{"formula": "Y2MoO6", "sg": "C2/c", "case": "(42-1) surface", "xc": "r2SCAN", "CO adsorption energy at a metal or metalloid cation site [eV]": -0.50}